compound	case	functional	remark	energy above the wurtzite phase [meV per formula unit]
layered hexagonal phase of AlN with germanium on 6.25% of the cation sites and a compensating cation-vacancy concentration of 2.08% of those sites, constrained to stay flat	stress-free, one quasi-random Al44Ge3N48 cell	r2SCAN	not checked against measurements	233.4
Al0.83Sc0.17N:La (2.08 cat%), layered hexagonal structure with the layers fixed flat	stress-free, one quasi-random Al39Sc8LaN48 cell	LDA	not checked against measurements	123.8
zincblende GaN with 20.8% Sc cation substitution	stress-free, one quasi-random Ga38Sc10N48 cell	HSE06 on r2SCAN+rVV10 geometries	not checked against measurements	48.4
zb-Al0.67Sc0.33N:Ti with Ti on 18.8% of cation sites and compensating cation vacancies on 6.25%	stress-free, one quasi-random Al20Sc16Ti9N48 cell	r2SCAN	not checked against measurements	157.2